Task: estimate the DFT-r2SCAN result for Rb₄HfO₄ (space group I4̄2m).
Answer: atomic volume 29 A^3/atom

Q: What does DFT-r2SCAN give for CuGe (space group Immm) (lattice parameters set to CuSi values)?
A: The density of states within about 0.2 eV of the Fermi energy is 0.253 states/eV per atom and the average electron speed at the Fermi level is 9.186 10⁵ m/s.

Task: estimate the DFT-HSE06 result for SrAu₃Pb (space group P4/nmm) (lattice parameters set to SrAu₃Ge values).
Answer: density of states within about 0.2 eV of the Fermi energy 0.372 states/eV per atom

Task: estimate the rVV10 result for RhC₆N₆H₃ (space group P3̄1m) ((0001)-plane biaxial strain: +2.4%, cell clamped out of plane).
Answer: E(ε) − E(0) 4.062 meV/atom and average of the two in-plane principal stresses (tension taken as positive) 1.968 GPa